1. HfZr3O8 [Pm, #6], biaxial ε∥ = -2.4%, (001) plane: revTPSS computed Eg 4.39 eV
2. Ta2NbP3 [Amm2, #38]: SevenNet-0 (machine-learned potential) ΔHf -0.91 eV/atom
3. Sc3GaAlN5 [Cm, #8]: PBEsol mean atomic volume 10.3 Å^3/atom
4. Fe4B3 [C2/c, #15]: SevenNet-0 (machine-learned potential) frequency of the lowest Γ-point optical mode (negative values denote imaginary frequencies) 77.62 cm-1
5. B3 AlSb, biaxial ε∥ = +1.5%, (001) plane: LDA D_calc 4.231 g/cm³, average nearest-neighbor distance ⟨dNN⟩ 2.667 Å, shortest Al–neighbor distance in the first coordination shell 2.667 Å, longest Al bond length in the first coordination shell 2.667 Å, εzz (z normal to the (001) plane) -1.527 % [measured: unstrained AlSb (F-43m): density 4.26 g/cm³ (300 K)]
6. MgZn4O5 [R3m, #160], biaxial ε∥ = -2%, (10-10) plane: PBEsol electron effective mass m* 0.18 m0
7. AgCu4Al5 [C2/m, #12]: LDA (remark: doubtful: it includes the strain energy of another functional's geometry) ΔHf -0.19 eV/atom
8. Sc2InGaO6 [R3], -2.25% biaxial strain in the (0001) plane, other dimensions held: GLLB-SC (remark: doubtful) hole eff. mass (directional harmonic avg.) 2.609 m0
9. Sn2SiGeSe8, sheet, biaxial strain ε∥ = +4.8%: PBE (remark: doubtful: the gap is so narrow that the bands may be inverted) hole eff. mass (directional harmonic avg.) 0.551 m0
10. LiBS2 [R3m, #160]: PBE mean atomic volume 15.4 Å^3/atom
11. NiGa2S4 [C2/m, #12], +1% uniaxial strain parallel to [010]: TPSS highest spin moment of any atom 1.231 Bohr magnetons
12. In2SeS, sheet: PBEsol+SOC (remark: doubtful) electron affinity 4.42 eV
13. WCr3Al2C2 [P3m1, #156]: PBE (remark: doubtful: it includes the strain energy of another functional's geometry) ΔHf -0.15 eV/atom
14. Fe6GaSn [P-6m2]: SevenNet-l3i5 (machine-learned potential) mean atomic volume 13.1 Å^3/atom
15. VSnSb [Fddd, #70]: PBE mean atomic volume 20.3 Å^3/atom
16. GaAl2N3 [P3m1, #156], P3m1 ordered phase, 33% dissimilar pairs: PBE+D3(BJ) (remark: doubtful: it includes the strain energy of another functional's geometry) energy measured from that of the P3m1 ordering with an unlike-pair fraction of 17% 0.894 meV atom⁻¹
17. InMnBr3 [R3m, #160]: PBEsol (remark: not the ground state) ΔHf -0.72 eV/atom
18. Ir2Ni2SiGe3 [Pm], at 4 GPa: AM05 (remark: doubtful: the k-mesh, or the interpolation on it, may be too coarse) density of states N(E) averaged over approximately EF ± 0.2 eV 0.330 states/eV per atom
19. NaScNi4Si2 [P-6m2, #187]: PET-OMat-S (machine-learned potential) mean atomic volume 15.3 Å^3/atom
20. β-LiPb: MACE-MPA-0 (machine-learned potential) arithmetic mean of the Voigt and Reuss shear moduli 14.57 GPa, Hill Young's modulus EH 37.68 GPa, single-crystal elastic constant C11 42.44 GPa, single-crystal elastic constant C12 24.24 GPa, single-crystal elastic constant C44 19.98 GPa, VRH Poisson's ratio 0.293
21. Ga4Al2P5As [Cm], +2% biaxial strain in the (001) plane, other dimensions held: GW (G0W0 from PBE) computed Eg 1.97 eV
22. Zr3Ni2Zn [Fd-3m, #227]: PBE cell length a 11.78 Å
23. B2NP [C2/m, #12], P = 1 GPa: PBE+D3(BJ) cell length a 13.96 Å, unit-cell parameter b 2.817 Å, lattice parameter c 5.027 Å, D_calc 2.374 g/cm³, average nearest-neighbor distance ⟨dNN⟩ 1.556 Å, shortest N–neighbor distance in the first coordination shell 1.452 Å
24. Na6PBi [P-6m2], +2.25% biaxial strain in the (0001) plane, other dimensions held: PET-OMAD-S (machine-learned potential) frequency of the lowest Γ-point optical mode (negative values denote imaginary frequencies) 52.59 cm-1
25. Ca2InSb [Amm2, #38]: LAK computed Eg 0.00 eV
26. MgZn2O3 [P63mc, #186]: PBE ΔHf -1.82 eV/atom
27. GaAl3Sb4 [P-4m2], at 2 GPa: HSE06@PBE computed smallest direct gap 1.567 eV
28. AlVC2 [P3m1, #156], biaxial ε∥ = -1%, (0001) plane: TPSS density of states N(E) averaged over approximately EF ± 0.2 eV 0.202 states/eV per atom
29. TiNbCl6 [Fm-3m, #225], P = 1 GPa: LDA mean atomic volume 25.8 Å^3/atom
30. Fe5Co2 [Fmmm], +2.4% biaxial strain in the (001) plane: EAM (force field) total energy per atom referenced to zero strain 13.04 meV atom⁻¹, average in-plane stress (tensile positive) 7.145 GPa
31. NaMgAs [P4/nmm, #129], -1% uniaxial strain parallel to [100]: GW (G0W0 from PBE) computed Eg 1.85 eV
32. Al2B2N3P [P-6m2, #187]: LDA mean atomic volume 12.5 Å^3/atom